Ge on Ti's site in amorphous Ru50Ti50, mean over sites
functional: PBEsol on r²SCAN geometries
remark: not checked against measurements; a learned potential made the glass; only 1 site gave a value; sites were chosen for an easy hop of the host's atom
binding energy of the solute–V_Ti pair at neighbouring sites (positive = bound): 0.23 eV
energy barrier for hopping into an adjacent Ti vacancy: 0.92 eV

Ti-site Be in amorphous Ti42Si8N50, site-averaged
functional: RPBE on r²SCAN geometries
remark: not checked against measurements; a learned potential made the glass; only 2 sites gave a value; sites were chosen for an easy hop of the host's atom
binding energy of the solute–V_Ti pair at neighbouring sites (positive = bound): 0.06 eV
energy barrier for hopping into an adjacent Ti vacancy: 0.38 eV

Ti-site Bi in amorphous TiN, site-averaged
functional: RPBE on r²SCAN geometries
remark: not checked against measurements; a learned potential made the glass; some hops differ from the host atom's; only 1 site gave a value; sites were chosen for an easy hop of the host's atom
binding energy of the solute–V_Ti pair at neighbouring sites (positive = bound): 0.90 eV
activation energy of the vacancy hop relative to that of Ti itself (difference in barriers minus vacancy binding): -1.57 eV

Ti-site Si in amorphous Ti42Si8N50, site-averaged
functional: RPBE on r²SCAN geometries
remark: not checked against measurements; a learned potential made the glass; only 2 sites gave a value; sites were chosen for an easy hop of the host's atom
binding energy of the solute–V_Ti pair at neighbouring sites (positive = bound): 0.56 eV

Ti-site Ge in amorphous Ti35Al15N50, site-averaged
functional: PBEsol on r²SCAN geometries
remark: not checked against measurements; a learned potential made the glass; some hops don't start from their lowest state; only 2 sites gave a value; sites were chosen for an easy hop of the host's atom
binding energy of the solute–V_Ti pair at neighbouring sites (positive = bound): 0.24 eV
activation energy of the vacancy hop relative to that of Ti itself (difference in barriers minus vacancy binding): -0.64 eV

Ti-site Na in amorphous Ru50Ti50, site-averaged
functional: r2SCAN
remark: not checked against measurements; a learned potential made the glass; some hops don't start from their lowest state; only 1 site gave a value; sites were chosen for an easy hop of the host's atom
binding energy of the solute–V_Ti pair at neighbouring sites (positive = bound): 0.02 eV